| Compound | Symmetry | System | Functional | Remark | Substitutional energy [eV] |
|---|---|---|---|---|---|
| Mo₃SnS₆Se₂ | P3m1 | As substitutional on S (As_S) (site 2 of 6), 1-in-18 replacement | HSE06 | doubtful: it includes the strain energy of another functional's geometry | 1.76 |
| AlB2-type tantalum diboride | P6/mmm | W substitutional on Ta (W_Ta), 1-in-8 replacement | MACE-MPA-0 (machine-learned potential) | - | 1.78 |
| Hf₃NbS₈ | P-3m1 | As substitutional on S (As_S) (site 3 of 4), 1-in-24 replacement | PET-OMat-S (machine-learned potential) | doubtful: it includes the strain energy of another functional's geometry | 2.84 |
| Pd₄Ag₅ | I4/mmm | Mg substitutional on Ag (Mg_Ag) (next to 6 Ag and 6 Pd), 1-in-15 replacement | r²SCAN+SOC | doubtful: it includes the strain energy of another functional's geometry | -1.36 |